DFT results

- AlSe (R-3m): r2SCAN+D3(BJ) lowest q = 0 optical phonon frequency ν_opt (minus sign if imaginary) 67.01 1/cm, directionally averaged lattice thermal conductivity κ_L at 300 K 17.34 W/(m·K), lattice contribution to the thermal conductivity normal to the c axis at 300 K 24.99 W/(m·K), c-axis phonon thermal conductivity κ_ph at T = 300 K 2.028 W/(m·K), Tr(κ_L)/3 at 300 K with zero isotopic mass variance 18.89 W/(m·K)
- BaSrCuAs2 (Cmc21), shear strain of +4.5% between the [001] and [010] directions: PBEsol lowest q = 0 optical phonon frequency ν_opt (minus sign if imaginary) 50.21 1/cm